{"compound": "aluminium antimonide", "space_group": "Pnnm", "expt.": "AlSb (phase not stated): smallest direct gap = 2.3 eV (298 K, at zone centre)", "method": "r2SCAN+rVV10", "computed smallest valence-to-conduction band separation at the same k-point [eV]": 1.13}
{"compound": "Ag16PbMg7Ge8Se32", "space_group": "P1", "system": "(1-10) surface", "method": "DFT-r2SCAN", "remark": "may be polar", "surface energy γ [J m⁻²]": 0.40}
{"compound": "SrCa2O3", "space_group": "I4/mmm", "method": "DFT-r2SCAN", "calculated density [g/cm³]": 3.98, "energy above the convex hull of competing phases [meV atom⁻¹]": 40, "cohesive energy Ec [eV atom⁻¹]": 5.51}
{"compound": "Cu2HgSnTeS3", "space_group": "Cm", "method": "DFT-HSE06", "computed smallest valence-to-conduction band separation at the same k-point [eV]": 0.63, "computed band gap in the presence of spin-orbit coupling [eV]": 0.60, "calculated density [g/cm³]": 5.89, "energy above the convex hull of competing phases [meV atom⁻¹]": 50}
{"compound": "SrBiAlTiO6", "space_group": "R3", "method": "DFT-r2SCAN", "V/N [Å3/atom]": 11.7}
{"compound": "HfZrTiSi4SbSe", "space_group": "Cmcm", "system": "(0 1 0) face", "method": "DFT-r2SCAN", "remark": "on the Sb side of (010), next to Hf", "r2SCAN activation energy for H2 dissociation from the gas phase [eV]": 1.23, "DFT-r2SCAN energy of side-by-side H2 dissociation products [eV]": 0.86, "transition-state (TS) energy for H2 splitting at the r2SCAN level [eV]": 1.23}
{"compound": "TiVAl2", "space_group": "I4/mmm", "method": "DFT-r2SCAN", "formation energy per atom [eV atom⁻¹]": -0.38}
{"compound": "Co4GaGeAs2", "space_group": "Pm", "system": "(0 0 1) face", "method": "r2SCAN+rVV10", "surface energy γ [J m⁻²]": 1.94}
{"compound": "Na2CaMn2V2SiO12", "space_group": "I41/acd", "method": "DFT-r2SCAN", "formation energy per atom [eV atom⁻¹]": -2.60}
{"compound": "layered hexagonal MgMoN2", "method": "the study of doping limits (r2SCAN, against HSE06's band edges)", "n-type doping limit below the conduction band minimum [eV]": -0.33, "EF − EV at the p-type doping limit [eV]": -1.79, "doping limit (lesser of n-type and p-type) [eV]": -1.79}
{"compound": "Li7CuAl8O16", "space_group": "R-3m", "method": "DFT-HSE06", "V/N [Å3/atom]": 8.1}
{"compound": "ZnMnO3", "space_group": "R-3", "method": "r2SCAN+U", "rigidity modulus [GPa]": 63, "Young's modulus (Y) [GPa]": 171}
{"compound": "AlIr2O6", "space_group": "Cmmm", "method": "DFT-r2SCAN", "formation energy per atom [eV atom⁻¹]": -1.53}
{"compound": "Li5Ti10B24", "space_group": "P6/mmm", "method": "DFT-r2SCAN", "rigidity modulus [GPa]": 68, "Young's modulus (Y) [GPa]": 161}
{"compound": "Ba18Y11BiMo6O54", "space_group": "C2/m", "method": "DFT-HSE06", "computed band gap in the presence of spin-orbit coupling [eV]": 0.84}
{"compound": "BaIrTe2", "space_group": "P4/nmm", "system": "(0 0 1) face", "method": "DFT-PBEsol", "vacuum work function [eV]": 4.36}
{"compound": "Mn9Fe11Ge12", "space_group": "Amm2", "method": "DFT-r2SCAN", "V/N [Å3/atom]": 13.4}
{"compound": "Cu2ZnSiSe4", "space_group": "P-421m", "expt.": "Cu2ZnSiSe4 (wurtz-stannite, Pmn21): band gap = 2.15 eV (indirect, E perpendicular to c, extrapolated to 0 K)", "method": "DFT-HSE06", "computed E_gap [eV]": 1.64}
{"compound": "nickel monosilicide", "space_group": "I4/mmm", "expt.": "NiSi (Pnma): formation enthalpy = -20.5 kcal/mol (298 K)", "method": "DFT-r2SCAN", "formation energy per atom [eV atom⁻¹]": -0.08}
{"compound": "CsSc2W6Si6N18", "space_group": "Amm2", "method": "DFT-r2SCAN", "total magnetic moment per atom [Bohr magnetons per atom]": 0.00}
{"compound": "gallia", "space_group": "Pnma", "expt.": "Ga2O3 (β, C2/m): bulk modulus = 185 GPa (298 K, Voigt average of measured single-crystal stiffnesses)", "method": "DFT-r2SCAN", "bulk modulus K [GPa]": 184}
{"compound": "FeRh2Zn", "space_group": "P4/mmm", "system": "(102) surface", "method": "DFT-r2SCAN", "surface energy γ [J m⁻²]": 2.12}
{"compound": "PbV2O7", "space_group": "C2", "method": "r2SCAN+U", "computed smallest valence-to-conduction band separation at the same k-point [eV]": 2.45}
{"compound": "Hf5Si3N", "space_group": "P63/mcm", "system": "(10-11) surface", "method": "DFT-r2SCAN", "vacuum work function [eV]": 3.43}
{"compound": "magnesium telluride", "space_group": "P3m1", "method": "r2SCAN+rVV10", "rigidity modulus [GPa]": 11, "Young's modulus (Y) [GPa]": 30}
{"compound": "Li4MgO3", "space_group": "R-3m", "method": "DFT-r2SCAN", "formation energy per atom [eV atom⁻¹]": -2.21}
{"compound": "Cd3(OH)2Cl4", "space_group": "R-3m", "method": "HSE06+D3", "computed smallest valence-to-conduction band separation at the same k-point [eV]": 1.91, "computed band gap in the presence of spin-orbit coupling [eV]": 1.88, "calculated density [g/cm³]": 4.31, "energy above the convex hull of competing phases [meV atom⁻¹]": 76}
{"compound": "Ba3ZnO", "space_group": "I4/mcm", "system": "(100) surface", "method": "DFT-r2SCAN", "remark": "on (100), N next to Ba, H to Ba and O", "energy barrier for NH3 dissociation from the molecularly adsorbed state (r²SCAN) [eV]": 0.33}
{"compound": "Na3YI2Br4", "space_group": "P21/c", "method": "r2SCAN+U ΔSCF, scaled to measurement", "estimated lowest 4f→5d absorption energy of Ce³⁺ [eV]": 3.33}
{"compound": "Ca2Y3Ge3", "space_group": "P63/mcm", "system": "(10-11) face", "method": "DFT-r2SCAN", "surface energy γ [J m⁻²]": 1.05}
{"compound": "Sc2Hf3Pt3Cu2Sn5", "space_group": "C2", "method": "DFT-HSE06", "computed smallest valence-to-conduction band separation at the same k-point [eV]": 0.79}
{"compound": "Li12Nb2Sb2O15(O2)", "space_group": "Cm", "method": "DFT-HSE06", "computed band gap in the presence of spin-orbit coupling [eV]": 5.18, "calculated density [g/cm³]": 4.20, "energy above the convex hull of competing phases [meV atom⁻¹]": 54}